DFT results

Calculations on PtPdSi [F-43m] (constrained to the PtCoSi lattice) with PBEsol yield a nearest-neighbor distance averaged over all atoms of 2.360 Å and an avg. NN distance at the Pd site (4 neighbors) of 2.360 Å.

With PET-OMat-S (machine-learned potential), we obtain for Rb2CdHfTe4 [P-6m2] a formation enthalpy of -0.58 eV atom⁻¹.

Calculations on LiC [Immm] (+4.5% biaxial strain parallel to (001)) with SCAN yield a lowest zone-centre optic mode frequency (negative when imaginary) of 272.7 1/cm.

With SevenNet-l3i5+D3(BJ) (machine-learned potential), we obtain for GeSSe [P3m1] (-0.8% biaxial strain parallel to (0001)) (remark: without LO-TO splitting) a highest Γ-point phonon frequency of 327 1/cm.

Calculations on GeSnO4 [P-3m1] (external pressure of 2 GPa) with PBE (remark: doubtful) yield a calculated lowest direct bandgap of 1.487 eV.

Calculations on PdNiSi2 [P2_1] (+0.5% biaxial strain parallel to (010)) with PBE yield a lattice parameter a of 4.554 Å, a lattice parameter b of 4.877 Å, a length of lattice vector c of 4.724 Å, a crystallographic density Dx of 7.010 g cm⁻³, a nearest-neighbor distance averaged over all atoms of 2.426 Å and a distance from palladium to the closest atom in its first coordination shell of 2.440 Å.

With PBEsol, we obtain for fluorite-type PtSn2 [Fm-3m] an average DOS within approximately ±0.2 eV of the Fermi level of 0.347 states/eV per atom, a mean Fermi velocity ⟨vF⟩ of 8.809 10⁵ m/s, a directionally averaged bare plasma frequency of 5.860 eV and a (ρλ)_avg over directions of 13.97 10⁻¹⁶ Ω m².

In experiments on GeS (amorphous), the density is 3.31 g/cm³ (red-brown form, specific gravity). With r²SCAN, we obtain for GeS [P6_3/mmc] a crystallographic density Dx of 4.307 g cm⁻³, a nearest-neighbor distance averaged over all atoms of 2.729 Å, a lattice parameter a of 3.725 Å, a length of lattice vector c of 6.716 Å and a minimum nearest-neighbour distance for Ge of 2.729 Å.